SevenNet-l3i5 (machine-learned potential) run on Al3Sc2Au2Zn [P-4m2, no. 115] finished: single-crystal elastic constant C44 = 14.30 GPa, ν (Hill average) = 0.409, longitudinal wave velocity of the polycrystalline aggregate = 4.081 km s⁻¹, S-wave velocity of the polycrystalline material = 1.604 km s⁻¹, θD^el = 208.7 K